formula  symmetry  system  theory  result
NbCo₂Pb  Fm-3m, #225  cell parameters taken from NbCo₂Sn  PBEsol+DMFT  largest screened d-shell local moment in the paramagnetic phase 0.536 μ_B; maximum short-time (τ = 0) d-shell moment 1.699 μ_B; quasiparticle mass enhancement 1/Z 1.819
BaYFe₂O₅  P4/mmm, #123  -  PBEsol+DMFT  largest screened d-shell local moment in the paramagnetic phase 4.083 μ_B; maximum short-time (τ = 0) d-shell moment 4.152 μ_B
TaCoTe₅  Cmcm, #63  -  PBEsol+DMFT  largest screened d-shell local moment in the paramagnetic phase 0.110 μ_B; maximum short-time (τ = 0) d-shell moment 1.320 μ_B; quasiparticle mass enhancement 1/Z 1.103
Ni₃AgSn₃  Cm, #8  -  PBEsol+DMFT  largest screened d-shell local moment in the paramagnetic phase 0.057 μ_B; maximum short-time (τ = 0) d-shell moment 0.960 μ_B; quasiparticle mass enhancement 1/Z 1.220